1. amorphous InGaZnO4, In atom (bonded to 6 O; 3.99 Å from the defect) at an O vacancy holding two H (charge 0; as two H on metals; the missing O was bonded to 3 In and 1 Zn; nearest metals In at 2.1 Å, In at 2.3 Å, Zn at 2.3 Å, In at 2.4 Å and Zn at 2.9 Å): r2SCAN (remark: not checked against measurements; a learned potential made the glass; includes a lasting rearrangement of the glass; with the core hole its sign may differ) In 1s binding energy shift in the initial-state approximation, relative to the In mean in the pristine film 0.25 eV, In 1s binding energy shift without final-state effects, relative to the same atom in the absence of the defect 0.11 eV